DFT results

r²SCAN with half a core hole gives an O atom (of a hydroxyl; neighbours In at 2.13 Å (which has 6 O), In at 2.24 Å (6 O); H at 0.975 Å; 0.98 Å from the defect) at interstitial H (charge +1; as a hydroxyl; nearest metals In at 2.6 Å, In at 2.6 Å, In at 2.8 Å, Zn at 2.9 Å and Zn at 3.1 Å) in a-In-Zn-O (cation ratio In:Zn = 1:1) (remark: such values missed their lab check; a learned potential made the glass) an O K-edge NEXAFS onset shift referenced to the same atom without the defect of 2.06 eV and a shift of the intensity-weighted mean energy of the O K-edge absorption vs. the same atom with the defect absent of 1.21 eV.

HSE06 on r²SCAN geometries gives an In atom (with a share of the trapped electrons; neighbours O at 2.06, 2.14 and 2.21 Å; nearest metal In at 2.94 Å; 1.52 Å from the defect) at an O vacancy with one H 2.8 Å away (charge -1; as H on metal; the missing O was bonded to 3 In; the metals nearest to the vacant site are In at 1.5 Å, In at 1.9 Å, In at 2.3 Å, In at 2.8 Å and In at 3.4 Å) in a-In-Zn-O (cation ratio In:Zn = 5:1) (remark: such values missed their lab check, which had only other elements; a learned potential made the glass; metals trap two of the electrons, and in HSE06 such forms are almost never as stable as charge +1; the sign means little, as η is near 1) a ¹¹⁵In NMR quadrupolar coupling parameter C_Q of -237 MHz and a quadrupolar asymmetry of 0.92.